Calculated properties

Q: What does HISS + one-dimensional multiphonon theory with HSE06 coupling give for Zr on Hf's site next to a vacancy of O in monoclinic HfO2 in P21/c (on the O site with 4 Hf neighbours at a mean 2.20 Å, net spin 1 μB at charge +1 and 0 μB at charge 0, in a metastable form at charge +1) (remark: other routes probably dominate; such values missed their lab check badly, and real capture can be far faster)?
A: The electron capture cross section by direct multiphonon emission at 300 K for the defect in charge state +1 is 6e-18 cm².